Calculated properties

Task: estimate the HSE06 hybrid DFT result for LiCa7Y2BiS4F16 [Cmmm].
Answer: calculated band gap 1.4 eV

Task: estimate the DD-r²SCANH with spin-orbit coupling result for IrSiSe3 [#162].
Answer: calculated band gap 1.7 eV

Q: What does HSE06 hybrid DFT give for TiSnCl6 [R3]?
A: The calculated band gap is 1.9 eV.

Task: estimate the HSE06 hybrid DFT result for lanthanum heptatantalate [#188].
Answer: calculated band gap 4.7 eV